First-principles data

CaLa2CoO6 (space group R-3), temperature: 300 / Boltzmann equation in PET-OMat, on a structure that the potential relaxed and DFT didn't / mean width of the phonons, as a share of their frequency, at 300 K by the Boltzmann equation in a learned potential 4.31 % / share of the lattice thermal conductivity that is tunnelling between modes at 300 K by the Boltzmann equation in a learned potential 18.47 % / share of the heat-carrying phonons' scattering that is by four-phonon collisions at 300 K by the Boltzmann equation in a learned potential 15.3 % / free path beyond which half of the heat is carried at 300 K by the Boltzmann equation in a learned potential 7.9 nm
FeNbO4 (space group C2/m), temperature: 300, grain: 50 / Boltzmann equation in PET-OMat, on a structure that the potential relaxed and DFT didn't / mean width of the phonons, as a share of their frequency, at 300 K by the Boltzmann equation in a learned potential 2.28 % / share of the lattice thermal conductivity that is tunnelling between modes at 300 K by the Boltzmann equation in a learned potential 5.78 % / share of the heat-carrying phonons' scattering that is by four-phonon collisions at 300 K by the Boltzmann equation in a learned potential 5.4 % / free path beyond which half of the heat is carried at 300 K by the Boltzmann equation in a learned potential 35.4 nm
β-gold monoselenide (space group C2/m), temperature: 300 / Boltzmann equation in PET-OMat, on a structure that the potential relaxed and DFT didn't / mean width of the phonons, as a share of their frequency, at 300 K by the Boltzmann equation in a learned potential 1.56 % / share of the lattice thermal conductivity that is tunnelling between modes at 300 K by the Boltzmann equation in a learned potential 0.70 % / share of the heat-carrying phonons' scattering that is by four-phonon collisions at 300 K by the Boltzmann equation in a learned potential 16.5 % / free path beyond which half of the heat is carried at 300 K by the Boltzmann equation in a learned potential 27.6 nm
Mn2ScO6 (space group P42/mnm), temperature: 300 / Boltzmann equation in PET-OMat, on a structure that the potential relaxed and DFT didn't / mean width of the phonons, as a share of their frequency, at 300 K by the Boltzmann equation in a learned potential 1.70 % / share of the lattice thermal conductivity that is tunnelling between modes at 300 K by the Boltzmann equation in a learned potential 5.00 % / share of the heat-carrying phonons' scattering that is by four-phonon collisions at 300 K by the Boltzmann equation in a learned potential 7.0 % / free path beyond which half of the heat is carried at 300 K by the Boltzmann equation in a learned potential 26.0 nm